DFT results

HSE06 hybrid DFT predicts that Si dangling bond back-bonded to two Si and one O near the SiO2/Si(001) interface (1.2 Å into the Si from interface 1, total charge +1, reaction: Si-H + H in a bond of the channel → bare Si + H2) (remark: one path at one site in one model; this method missed its lab check) has an energy of the transition state relative to the neutral dangling bond alone, H2 in the gas and a hole at the valence edge of Si of 0.44 eV and an energy of the final state relative to the neutral dangling bond alone, H2 in the gas and a hole at the valence edge of Si of -0.33 eV.